DFT results

Compound	System	Theory	Remark	Cl 2p3/2 BE (vs. E_vac of the adsorbate-free surface, one-point calibration to experiment) [eV]
clean Si₀.₅Ge₀.₅(100)-p(2×2) with buckled dimers	Cl atom (bonded to Si, and to Si of the surface) of intact adsorbed SiMe3Cl, surface coverage 0.82 nm⁻²	r2SCAN ΔSCF on r2SCAN+rVV10 geometries	its lab check passed, but had no case like this; one random arrangement of the alloy; at best metastable, as a reacted form is lower	205.22
aminated monoclinic HfO2(001), with 3.8 bridging NH2 and 3.8 bridging OH per nm²	Cl atom (in ClMoO2; bonded to Mo) of the adsorbed product of the step N-H* + MoO2Cl2 → N-MoO2Cl* + HCl, coverage 0.95 per nm²	PBEsol ΔSCF on r2SCAN+rVV10 geometries	its lab check passed, but had no case like this; the surface is metastable, as it has a lower form; the product may have lower forms	203.19